CoGePd₃Si₃ [Pm], ε_biax = +2% in the (001) plane, all other strains zero | PET-MAD-S 1.6 (machine-learned potential) | energy relative to the unstrained cell: 11.40 meV/atom | mean in-plane stress, positive in tension: 6.098 GPa
WS2 [P63/mmc], +1.5% uniaxial strain along [1-100] | DFT (LDA) | energy relative to the unstrained cell: 2.916 meV/atom | uniaxial stress, positive in tension: 3.669 GPa
CSeSnZn [I2₁2₁2₁], +1.5% axial strain in the [010] direction | PBE+D3 | energy relative to the unstrained cell: 1.108 meV/atom | uniaxial stress, positive in tension: 1.100 GPa
ordered Hg₀.₂₅Zn₀.₇₅S [Pm], (010) in-plane biaxial strain of +2% | DFT-PBEsol | energy relative to the unstrained cell: 6.350 meV/atom | mean in-plane stress, positive in tension: 2.465 GPa